{"formula": "As1 Li2 Na1", "sg": "Fm3̄m, cubic", "xc": "PET-OMat-S (machine-learned potential)", "atomic volume [Å^3/atom]": 16.6}